Calculated properties

Compound; Symmetry; System; Theory; Remark; Result
ordered Mg₀.₁₂₅Zn₀.₈₇₅Se₀.₁₂₅Te₀.₈₇₅; Cm, No. 8; Teᵢ⁰ defect, supercell of 32 atoms; r2SCAN; -; largest shift of a host atom 1.230 Å
AlGa₄CuO₈; F4̄3m, No. 216; v(O)⁰ defect (next to 1 Cu and 3 Ga), 28-atom host supercell, chemical potentials taken from the elemental phases; r²SCAN+rVV10; -; formation energy 3.98 eV
Ru₃LaBa₄O₁₂; C2/m, No. 12; Fe(Ru) defect (site 1 of 2), substitution level 1/6; r2SCAN; doubtful; substitution energy -1.14 eV
ScGeNbO₆; P4₂nm, No. 102; v(O)⁰ defect (site 3 of 3), supercell of 36 atoms; HSE06; -; "computed widest gap near the Fermi level 2.813 eV; computed gap between filled and empty levels 2.813 eV"
Ni₄PtZr; F4̄3m, No. 216; -; LDA; -; density of states within about 0.4 eV of the Fermi level 1.165 states/eV per atom
WCaO₄; P2/c, No. 13; (010) facet, film thickness 5.8 Å; r2SCAN; -; computed smallest direct gap 4.832 eV
Sr₂OBr₂; Ibam, No. 72; Cl(O) defect, substitution level 1/6; r2SCAN; -; "lattice constant a 7.169 Å; lattice constant b 12.15 Å; lattice constant c 6.590 Å; mean distance from the doped site to its 4 nearest neighbours 2.882 Å; change in volume per atom 4.330 %"
Al₂Ti₆C; Fm3̄m, No. 225; -; LDA; -; magnetic moment 0.16 μB per atom
CuSbTe; Pnma, No. 62; -; HSE06; -; formation energy -0.15 eV per atom
Y4S3O4; Amm2; -; MACE-MPA-0 (machine-learned potential); -; formation energy -2.96 eV per atom
HfSrO₃; Pnma, No. 62; Ca(Hf) defect, substitution level 1/8; PBEsol; -; "net spin moment of the cell 1.995 μB; largest spin moment on one atom 0.205 μB"
PtTe₂; C2/m, No. 12; Nb(Pt) defect, substitution level 1/12; rVV10; -; "lattice constant a 6.921 Å; lattice constant b 4.040 Å; lattice constant c 6.518 Å; mean distance from the doped site to its 6 nearest neighbours 2.863 Å; change in volume per atom 0.270 %"
BaSrTe2; P4/mmm; (110) surface, 10.2 Å film; rev-vdW-DF2; doubtful: it includes the strain energy of another functional's geometry; surface energy 0.38 J/m²
AlInScY; F4̄3m, No. 216; -; PBEsol; -; "density of states within about 0.2 eV of the Fermi level 0.456 states/eV per atom; shear modulus (Hill average) 27.53 GPa; Young's modulus (Hill average) 73.12 GPa; elastic constant C11 80.07 GPa; elastic constant C12 66.19 GPa; elastic constant C44 62.36 GPa"
pyrite-type PbO2; Pa-3; Cu substituting for Pb, 1 in 8; r2SCAN; -; "lattice constant a 5.294 Å; mean distance from the doped site to its 6 nearest neighbours 2.010 Å; change in volume per atom -3.988 %"
A15 V3Au; Pm-3n; Sc substituting for V, 1 in 24; r2SCAN; -; substitution energy -0.12 eV